zirconium-alloyed rutile TiO2 containing 1 Zr in place of Ti per 8 formula units, monodomain P-1 phase in a (101) film epitaxially constrained to the IrO2 lattice, referred to ideal rutile axes, fixed strain, T = 0 K; r2SCAN+rVV10 with PBEsol's Born charges and ε∞ (remark: this method missed its lab check; for one orientation of the dopants; undoped rutile TiO2 comes out much too soft); out-of-plane differential permittivity averaged over fields from −1 to +1 MV/cm: 262; out-of-plane induced polarization at 1 MV/cm: 23.09 μC/cm²; out-of-plane energy storage density at 1 MV/cm: 8.58 J/cm³
TiO2 (anatase), coherent (101) film at -2% biaxial strain, one C2/m domain, with a, b, c as in ideal anatase, 0 K, strain held constant; r2SCAN+rVV10 with PBEsol's Born charges and ε∞ (remark: this method missed its lab check); out-of-plane differential permittivity averaged over fields from −1 to +1 MV/cm: 62.6; out-of-plane induced polarization at 1 MV/cm: 5.45 μC/cm²; out-of-plane energy storage density at 1 MV/cm: 2.70 J/cm³
CaHfO3 (perovskite), film with -1% equibiaxial strain in the (001) plane, P21/m symmetry, axes a_pc ≤ b_pc, monodomain, cell fully clamped, 0 K; PBEsol (remark: not checked against measurements); out-of-plane differential permittivity averaged over fields from −1 to +1 MV/cm: 27.4; out-of-plane induced polarization at 1 MV/cm: 2.33 μC/cm²; out-of-plane energy storage density at 1 MV/cm: 1.16 J/cm³
Ga-doped rutile TiO2 with 2 Ga replacing Ti and 1 O vacancy per 8 formula units, most stable configuration found, (110)-oriented film, 0% in-plane biaxial strain, Cm symmetry, axes of the ideal rutile cell, a ≤ b, monodomain, fixed strain, 0 K; LDA (remark: the same calculation in r2SCAN+rVV10 missed its lab check; functionals disagree on whether it's polar; for one orientation of the dopants; undoped rutile TiO2 comes out much too soft); out-of-plane differential permittivity averaged over fields from −1 to +1 MV/cm: 79.3; induced polarization along the film normal at E = 1 MV/cm (stiffer bias polarity): 6.03 μC/cm²; out-of-plane energy storage density at 1 MV/cm (stiffer polarity): 2.85 J/cm³
superlattice built from repeated rutile TiO2/SnO2 (100) bilayers, 2 and 1 cation planes in turn, stress-free, space group Pnn2, the ideal rutile cell's axes, single domain at 0 K and fixed strain; PBEsol (remark: the same calculation in r2SCAN+rVV10 missed its lab check; the rutile cell can't hold a distortion that may lower it; functionals disagree on how polar it is; the cell is polar, so this may be a frozen ferroelectric's response; undoped rutile TiO2 comes out much too soft); out-of-plane ε_r between E = ±1 MV/cm: 31.2; dielectric polarisation induced along the layer normal by a 1 MV cm⁻¹ field: 2.67 μC/cm²; energy stored per unit volume at 1 MV/cm along the layer normal: 1.34 J/cm³
superlattice built from repeated rutile TiO2/GeO2 (100) bilayers, 1 then 3 cation planes per repeat, cell relaxed to zero stress and then held fixed, P2/m symmetry, axes referred to ideal rutile, one domain, 0 K; PBEsol (remark: the same calculation in r2SCAN+rVV10 missed its lab check; undoped rutile TiO2 comes out much too soft); out-of-plane ε_r between E = ±1 MV/cm: 21.0; dielectric polarisation induced along the layer normal by a 1 MV cm⁻¹ field: 1.77 μC/cm²; energy stored per unit volume at 1 MV/cm along the layer normal: 0.88 J/cm³
perovskite CaTiO3 with 1 Mg for Ca in 8 formula units, stress-free, space group Pm, pseudocubic axes a ≤ b ≤ c, single domain at 0 K and fixed strain; LDA (remark: the same calculation in r2SCAN+rVV10 missed its lab check; the cell is polar, so this may be a frozen ferroelectric's response; r2SCAN+rVV10 overestimates undoped CaTiO3's permittivity); differential permittivity along b averaged over fields from −1 to +1 MV/cm: 129; b-axis polarization induced by an electric field of 1 MV/cm: 11.29 μC/cm²; volumetric capacitive energy density at 1 MV cm⁻¹ along b: 5.21 J/cm³
tin-alloyed rutile TiO2 containing 1 Sn in place of Ti per 8 formula units, pseudomorphic (110) layer on SnO2, SG Cm, ideal rutile axes a ≤ b, monodomain, 0 K, const. strain; LDA (remark: the same calculation in r2SCAN+rVV10 missed its lab check; the cell is polar, so this may be a frozen ferroelectric's response; undoped rutile TiO2 comes out much too soft); out-of-plane differential permittivity averaged over fields from −1 to +1 MV/cm: 71.6; out-of-plane induced polarization at 1 MV/cm: 6.25 μC/cm²; out-of-plane energy storage density at 1 MV/cm: 2.97 J/cm³
a (001) superlattice of rock-salt MgO and CaO, 2 and 2 cation planes in turn, stress-free, space group P4/nmm, pseudocubic axes a ≤ b, single domain at 0 K and fixed strain; LDA (remark: not checked against measurements; r2SCAN+rVV10 misses the rise in permittivity seen in real (Be,Mg)O films); out-of-plane ε_r between E = ±1 MV/cm: 11.0; dielectric polarisation induced along the layer normal by a 1 MV cm⁻¹ field: 0.89 μC/cm²; energy stored per unit volume at 1 MV/cm along the layer normal: 0.44 J/cm³
lanthanum-doped TiO2 anatase (2 La in place of titanium and 1 vacant oxygen site in 12 formula units), stress-free P1 cell, most stable atomic arrangement found, axes from the ideal anatase lattice (a ≤ b), evaluated for a single domain at 0 K with strain clamped; r2SCAN+rVV10 with PBEsol's Born charges and ε∞ (remark: this method missed its lab check; the anatase cell is partly reconstructed); a-axis relative permittivity between −1 and +1 MV/cm: 30.0; ΔP_a at E = 1 MV/cm (stiffer polarity): 2.56 μC/cm²; ESD at 1 MV/cm along a (stiffer bias polarity): 1.28 J/cm³; a-axis polarisation induced by a field of 1 MV/cm in the more polarisable sense: 2.57 μC/cm²; energy-storage density W at E = 1 MV/cm (E ∥ a, softer sense): 1.29 J/cm³
superlattice of alternating (111) layers of perovskite SrTiO3 and SrZrO3, cation planes per layer: 1/1, cell: stress-free, space group: P21/c, axes: pseudocubic a ≤ b ≤ c, T: 0 K, single domain, constant strain; PBEsol (remark: the same calculation in r2SCAN+rVV10 missed its lab check; omits the quantum motion that keeps real SrTiO3 non-polar); out-of-plane ε_r between E = ±1 MV/cm: 70.0; dielectric polarisation induced along the layer normal by a 1 MV cm⁻¹ field: 6.11 μC/cm²; energy stored per unit volume at 1 MV/cm along the layer normal: 3.02 J/cm³
a (110) superlattice of rutile TiO2 and HfO2, 1 and 3 cation planes in turn, stress-free, space group Pm, the ideal rutile cell's axes a ≤ b, single domain at 0 K and fixed strain; r2SCAN+rVV10 with PBEsol's Born charges and ε∞ (remark: this method missed its lab check; the cell is polar, so this may be a frozen ferroelectric's response; undoped rutile TiO2 comes out much too soft); out-of-plane ε_r between E = ±1 MV/cm: 29.4; dielectric polarisation induced along the layer normal by a 1 MV cm⁻¹ field: 2.52 μC/cm²; energy stored per unit volume at 1 MV/cm along the layer normal: 1.26 J/cm³
layered Ruddlesden-Popper perovskite Ba2TiO4, stress-free, space group I4/mmm, the ideal Ruddlesden-Popper cell's axes a ≤ b, single domain at 0 K and fixed strain; LDA (remark: the same calculation in r2SCAN+rVV10 missed its lab check; functionals give different space groups); differential permittivity along b averaged over fields from −1 to +1 MV/cm: 128; b-axis polarization induced by an electric field of 1 MV/cm: 11.21 μC/cm²; volumetric capacitive energy density at 1 MV cm⁻¹ along b: 3.89 J/cm³
SrHfO3 (perovskite), film with -1% equibiaxial strain in the (001) plane, P21/m symmetry, axes a_pc ≤ b_pc, monodomain, cell fully clamped, 0 K; PBEsol (remark: not checked against measurements); out-of-plane differential permittivity averaged over fields from −1 to +1 MV/cm: 31.4; out-of-plane induced polarization at 1 MV/cm: 2.69 μC/cm²; out-of-plane energy storage density at 1 MV/cm: 1.35 J/cm³
coherent periodic TiO2/GeO2 multilayer in the anatase structure with (001)-oriented layers, 2 and 2 cation planes in turn, stress-free, space group P21/m, the ideal anatase cell's axes a ≤ b, single domain at 0 K and fixed strain; LDA (remark: the same calculation in r2SCAN+rVV10 missed its lab check); out-of-plane ε_r between E = ±1 MV/cm: 12.7; dielectric polarisation induced along the layer normal by a 1 MV cm⁻¹ field: 1.04 μC/cm²; energy stored per unit volume at 1 MV/cm along the layer normal: 0.52 J/cm³
rocksalt MgO with 4 Mg replaced by Be in a supercell of 16 formula units, one quasi-random cell, (111) film clamped to the lattice of NbN, space group P1, pseudocubic axes a ≤ b ≤ c, single domain at 0 K and fixed strain; PBEsol (remark: not checked against measurements; the rock-salt cell is probably only metastable; the rock-salt cell is far from its ideal form; for one orientation of the dopants; r2SCAN+rVV10 misses the rise in permittivity seen in real (Be,Mg)O films); out-of-plane differential permittivity averaged over fields from −1 to +1 MV/cm: 13.8; induced polarization along the film normal at E = 1 MV/cm (stiffer bias polarity): 1.11 μC/cm²; out-of-plane energy storage density at 1 MV/cm (stiffer polarity): 0.55 J/cm³
perovskite SrHfO3:Sc,Nb (1 Sc_Hf + 1 Nb_Hf per 8 f.u.), lowest arrangement found, stress-free, space group P-1, pseudocubic axes a ≤ b ≤ c, single domain at 0 K and fixed strain; r2SCAN+rVV10 with PBEsol's Born charges and ε∞ (remark: not checked against measurements); differential permittivity along b averaged over fields from −1 to +1 MV/cm: 34.3; b-axis polarization induced by an electric field of 1 MV/cm: 2.95 μC/cm²; volumetric capacitive energy density at 1 MV cm⁻¹ along b: 1.47 J/cm³
perovskite SrTiO3:Y,Ta (1 Y_Ti + 1 Ta_Ti per 4 f.u.), minimum-energy configuration among those sampled, fully optimized, P1 symmetry, a ≤ b ≤ c in pseudocubic notation, monodomain, clamped-cell response at 0 K; PBEsol (remark: the same calculation in r2SCAN+rVV10 missed its lab check; the field probably drives it into or near another form; the cell is polar, so this may be a frozen ferroelectric's response; omits the quantum motion that keeps real SrTiO3 non-polar); a-axis relative permittivity between −1 and +1 MV/cm: 110; ΔP_a at E = 1 MV/cm (stiffer polarity): 5.37 μC/cm²; ESD at 1 MV/cm along a (stiffer bias polarity): 2.53 J/cm³; a-axis polarisation induced by a field of 1 MV/cm in the more polarisable sense: 13.95 μC/cm²; energy-storage density W at E = 1 MV/cm (E ∥ a, softer sense): 8.08 J/cm³
anatase TiO2 with 1 Y for Ti and 1 F for O in 8 formula units, lowest arrangement found, stress-free, space group Cm, the ideal anatase cell's axes a ≤ b, single domain at 0 K and fixed strain; r2SCAN+rVV10 with PBEsol's Born charges and ε∞ (remark: this method missed its lab check; functionals give different space groups; the cell is polar, so this may be a frozen ferroelectric's response); differential permittivity along b averaged over fields from −1 to +1 MV/cm: 117; b-axis polarization induced by an electric field of 1 MV/cm: 10.23 μC/cm²; volumetric capacitive energy density at 1 MV cm⁻¹ along b: 3.94 J/cm³
perovskite SrTiO3:Zn,Nb (1 Zn_Ti + 2 Nb_Ti per 4 f.u.), minimum-energy configuration among those sampled, fully optimized, P1 symmetry, a ≤ b ≤ c in pseudocubic notation, monodomain, clamped-cell response at 0 K; r2SCAN+rVV10 with PBEsol's Born charges and ε∞ (remark: this method missed its lab check; seems to include a switch that may be irreversible; the cell is polar, so this may be a frozen ferroelectric's response; omits the quantum motion that keeps real SrTiO3 non-polar); a-axis relative permittivity between −1 and +1 MV/cm: 148; ΔP_a at E = 1 MV/cm (stiffer polarity): 8.41 μC/cm²; ESD at 1 MV/cm along a (stiffer bias polarity): 3.27 J/cm³; a-axis polarisation induced by a field of 1 MV/cm in the more polarisable sense: 17.64 μC/cm²; energy-storage density W at E = 1 MV/cm (E ∥ a, softer sense): 3.14 J/cm³
perovskite SrTiO3:Zn,Ta (1 Zn_Ti + 2 Ta_Ti per 4 f.u.), minimum-energy configuration among those sampled, fully optimized, P1 symmetry, a ≤ b ≤ c in pseudocubic notation, monodomain, clamped-cell response at 0 K; r2SCAN+rVV10 with PBEsol's Born charges and ε∞ (remark: this method missed its lab check; functionals disagree on whether it's polar; the cell is polar, so this may be a frozen ferroelectric's response; omits the quantum motion that keeps real SrTiO3 non-polar); differential permittivity along b averaged over fields from −1 to +1 MV/cm: 117; change in b-axis polarization from 0 to 1 MV/cm, for the stiffer sign of the field: 10.06 μC/cm²; W_st (1 MV/cm, E ∥ b, stiffer sense): 3.69 J/cm³; induced polarization along b at 1 MV/cm for the field polarity with the larger response: 10.53 μC/cm²; W_st (1 MV/cm, E ∥ b, softer sense): 3.75 J/cm³
rutile TiO2 supercell (16 formula units) containing 2 interstitial H plus 1 Mg substituting for Ti, lowest-energy arrangement identified, unstressed, P1, a ≤ b in the ideal rutile setting, single-domain constant-strain response at 0 K; PBEsol (remark: the same calculation in r2SCAN+rVV10 missed its lab check; the rutile cell can't hold a distortion that may lower it; functionals disagree on whether it's polar; the cell is polar, so this may be a frozen ferroelectric's response; undoped rutile TiO2 comes out much too soft); effective k value along c over ±1 MV/cm: 270; dielectric polarization induced by a c-axis bias of 1 MV/cm of the stiffer polarity: 21.12 μC/cm²; capacitive energy density on charging to 1 MV/cm along +c or −c, whichever is dielectrically stiffer: 8.84 J/cm³; change in c-axis polarization on applying 1 MV/cm along c with the softer polarity: 26.45 μC/cm²; capacitive energy density at a c-axis field of 1 MV/cm (dielectrically softer polarity): 9.02 J/cm³
KNbO3 (perovskite), monodomain R3m crystal, stress-free lattice, a ≤ b ≤ c in the pseudocubic frame, fixed-strain values at 0 K; PBEsol (remark: the same calculation in r2SCAN+rVV10 missed its lab check; the cell is polar, so this may be a frozen ferroelectric's response; one mode may be slightly unstable); effective k value along c over ±1 MV/cm: 49.9; dielectric polarization induced by a c-axis bias of 1 MV/cm of the stiffer polarity: 3.45 μC/cm²; capacitive energy density on charging to 1 MV/cm along +c or −c, whichever is dielectrically stiffer: 1.65 J/cm³; change in c-axis polarization on applying 1 MV/cm along c with the softer polarity: 5.21 μC/cm²; capacitive energy density at a c-axis field of 1 MV/cm (dielectrically softer polarity): 2.87 J/cm³
anatase TiO2 co-doped with 2 Al and 2 Sb on Ti sites per 8 formula units, energetically most favorable arrangement found, stress-free cell (C2/m), referred to ideal anatase axes with a ≤ b, mechanically clamped single-domain response at 0 K; LDA (remark: the same calculation in r2SCAN+rVV10 missed its lab check); differential permittivity along b averaged over fields from −1 to +1 MV/cm: 27.8; b-axis polarization induced by an electric field of 1 MV/cm: 2.38 μC/cm²; volumetric capacitive energy density at 1 MV cm⁻¹ along b: 1.18 J/cm³